{"formula": "rhombohedral Pb2Hg2SeTe3", "sg": "R-3m", "xc": "MACE-MPA-0 (machine-learned potential)", "remark": "without LO-TO splitting", "highest optical phonon frequency at Γ [cm^-1]": 114}
{"formula": "orthorhombic VRuIrPt", "sg": "Pmmm", "xc": "HSE06", "calculated Eg [eV]": 0.0}
{"formula": "tetragonal MgBeGe2P4", "sg": "I-4", "case": "+2% biaxial strain parallel to (110)", "xc": "PET-OMAD-S (machine-learned potential)", "volume per atom [A^3/atom]": 20}
{"formula": "trigonal Si5Sn", "sg": "P3m1", "xc": "PET-OMAD-S (machine-learned potential)", "remark": "without LO-TO splitting", "highest optical phonon frequency at Γ [cm^-1]": 474}